Computed values

compound & case & theory & remark & initial-state Zn 1s binding-energy shift (relative to its element's mean in the defect-free film) [eV] & initial-state Zn 1s binding-energy shift (relative to the same atom without the defect) [eV] \\
\hline
amorphous InGaZnO4 cooled from the melt at 3 K/ps & Zn atom (bonded to 4 O; 3.53 Å from the defect) at interstitial H (charge -1; as a hydroxyl; nearest metals Ga at 2.4 Å, In at 2.5 Å, Zn at 2.6 Å, In at 2.6 Å and Ga at 3.5 Å) & DFT-r2SCAN & not checked against measurements; a learned potential made the glass; metals trap two of the electrons, and in HSE06 such forms are almost never as stable as charge +1; includes a lasting rearrangement of the glass; without the cell's charged background, about 0.2 eV higher per unit of positive charge; with the core hole its sign may differ & 0.06 & 0.00 \\